First-principles data

With HSE06, we obtain for a Cr dopant on a Si site (Cr(Si)) in ZrSiO4 [#141] (remark: this method missed its lab check on levels) a PL FWHM (300 K, hole capture, initial charge -1) of 0.80 eV.
With DD-RSH-CAM, we obtain for Br on As's site in CuAu-ordered GaAlAs2 [P-4m2] (an ordered alloy) (remark: a charge may not be stable) a PL FWHM (300 K, hole capture, initial charge +1) of 0.38 eV.
With DD-RSH-CAM, we obtain for interstitial W in MgAl2O4 spinel [Fd-3m] (remark: a lower state may be missing; this method missed its lab check on levels) a FWHM at 300 K of the luminescence from electron capture by a centre of charge +4 of 0.84 eV.
Calculations on a Mo dopant on a Cd site (Mo(Cd)) in ordered Mg0.75Cd0.25Te [#215] (ordered alloy) with HSE06 yield a FWHM at 300 K of the luminescence from electron capture by a centre of charge +1 of 0.33 eV.